DFT results

Crystal & Space group & Functional & Enthalpy of formation [eV per atom] & experimental value \\
\hline
Tc$_{3}$Al & No. 194 & DFT-PBEsol & -0.09 & - \\
GaAsP$_{2}$O$_{8}$ & No. 1 & DFT-r2SCAN & -2.06 & - \\
chalcopyrite CdSnP$_{2}$ & - & HSE06+D3 & -0.13 & formation enthalpy = -89.8 kJ/mol \\
Mn2SnS3 & P-3m1 & r²SCAN+rVV10 & -0.82 & - \\
CaMgCu2As2 & P-3m1 & DFT-r2SCAN & -0.68 & - \\
Cs$_{2}$NaAlAs$_{2}$ & No. 72 & r²SCAN+rVV10 & -0.75 & - \\
LaThBe$_{4}$Si$_{4}$ & No. 123 & DFT-r2SCAN & -0.35 & - \\
Li$_{2}$Mg$_{2}$AuCd$_{5}$ & No. 166 & DFT-r2SCAN & -0.26 & - \\